DFT results

| compound | space group | system | theory | remark | result | measured |
|---|---|---|---|---|---|---|
| SrMg$_{6}$Ge$_{2}$ | #123 | substitutional silicon impurity at the germanium site (Si$_{Ge}$), 1 of 8 replaced | DFT (r2SCAN) | - | substitutional energy 0.39 eV | - |
| Ta$_{2}$Al$_{3}$ (100) surface | #43 | 6.8 Å slab | hybrid DFT (HSE06) | - | calculated electronic band gap 0.00 eV | - |
| BaNiSb | #198 | - | MACE-MPA-0 (machine-learned potential) | - | longitudinal sound speed in the polycrystalline material 3.282 km/s; polycrystalline shear wave velocity 1.537 km/s; Debye temperature Θ$_{D}$ from the average sound velocity 169.8 K | - |
| Sc$_{2}$Pt$_{4}$AlSi$_{3}$ | #115 | substitutional germanium impurity at the silicon site (Ge$_{Si}$) (8-fold site), 1 of 12 replaced | DFT (r2SCAN) | - | N(E) within ~0.4 eV of E$_{F}$ 0.491 states/eV per atom | - |
| ZrW$_{2}$O$_{8}$ | #15 | - | MS0 | - | directional harmonic mean hole mass ⟨1/m$_{h}$*⟩⁻¹ 2.491 m_e; 50th-percentile optical transition energy 7.204 eV | - |
| RhPd$_{2}$Cu$_{5}$ | #139 | neutral palladium vacancy (V$_{Pd}$), calculated in a cell of 32 atoms | DFT (r2SCAN) | - | N(E) within ~0.4 eV of E$_{F}$ 0.863 states/eV per atom | - |
| NbMo$_{3}$S$_{3}$Se$_{5}$ | #8 | substitutional tellurium impurity at the selenium site (Te$_{Se}$) (site 3 of 5), 1 of 10 replaced | r²SCAN+D3(BJ)+SOC | doubtful: it includes the strain energy of another functional's geometry | substitutional energy 0.75 eV | - |
| B$_{3}$N$_{2}$P (100) surface | #119 | 6.9 Å slab | HISS | - | EA 4.02 eV | - |
| beta-Co$_{2}$As$_{2}$O$_{7}$ | - | - | HISS | - | largest single-site spin moment (m$_{max}$) 2.752 μB | - |
| Cd$_{5}$Zn$_{2}$S$_{7}$ | #8 | neutral cadmium vacancy (V$_{Cd}$) (site 3 of 5), calculated in a cell of 28 atoms | DFT (r2SCAN) | - | calculated widest gap in the density of states around E$_{F}$ 1.878 eV; calculated occupied-unoccupied gap 0.000 eV | - |
| Zr$_{4}$N$_{3}$ | #12 | neutral nitrogen vacancy (V$_{N}$) (site 2 of 2), in the zirconium-rich limit, using a cell of 42 atoms | PET-OMAD-S (machine-learned potential) | - | defect formation energy -0.06 eV | - |
| ScCu$_{4}$P$_{2}$ | #166 | - | r²SCAN+rVV10 | - | N(E) within ~0.2 eV of E$_{F}$ 0.171 states/eV per atom | - |
| Sc6InGaAl4N12 | Cm | - | WC | doubtful: it includes the strain energy of another functional's geometry | energy of mixing ΔE$_{mix}$ (reference states: Sc$_{3}$GaAl$_{2}$N$_{6}$ and Sc$_{3}$InAl$_{2}$N$_{6}$, both in space group P3m1) -3.247 meV atom⁻¹ | - |
| NiSbO$_{2}$ | #20 | neutral antisite nickel on the antimony sublattice (Ni$_{Sb}$), 32-site supercell, all Δμ = 0 relative to the elemental phases | DFT (r2SCAN) | - | defect formation energy 0.66 eV | - |
| FeAl$_{3}$ | #136 | - | DFT (r2SCAN) | - | a 6.235 Å; lattice parameter c 6.255 Å; crystallographic density D$_{x}$ 3.736 g cm⁻³; nearest-neighbor distance averaged over all atoms 2.348 Å; shortest interatomic distance d$_{min}$ 2.344 Å | FeAl3 (C2/m): density 3.896 g/cm³ |
| Co8BC3 | C2/m | - | DFT-PBEsol | doubtful: it relaxed to a cell whose proportions differ from the given one's by over 8% | atomic volume 8.9 Å³/atom | - |